Simulation summary

Compound  Space group  Method  Energy of formation [eV per atom]
Dy₂PtSi₃  Fmmm  DFT-r2SCAN  -1.10